{"compound": "Mg2SeTe", "space_group": "I-42d", "method": "r²SCANh", "calculated band gap [eV]": 3.50}